{"formula": "orthorhombic bismuth(III) selenide", "case": "start: r²SCAN, carriers: electrons", "xc": "G0W0@r2SCAN", "minimum eigenvalue of the G0W0 electron effective mass tensor [m_0]": 0.38, "m_e* (G0W0, heaviest direction) [m_0]": 0.75, "assured G0W0 electron DOS effective mass [m_0]": 0.82, "G0W0 Fermi surface complexity factor for electrons": 2.4, "assured n-type complexity factor calculated with G0W0": 2.4}